{"compound": "AuCoRu6", "space_group": "Pm-3", "system": "cell parameters taken from Ru6CoCu", "method": "r2SCAN meta-GGA", "R(589 nm) [%]": 71.02, "index of refraction n for 589 nm light": 2.718, "extinction coefficient k at 589 nm": 4.868, "index of refraction n for 193 nm light": 0.808, "extinction coefficient k at 193 nm": 2.331}
{"compound": "cubic VBaO3", "method": "mBEEF", "R(589 nm) [%]": 18.41, "index of refraction n for 589 nm light": 2.497, "extinction coefficient k at 589 nm": 0.108, "index of refraction n for 193 nm light": 1.853, "extinction coefficient k at 193 nm": 0.996}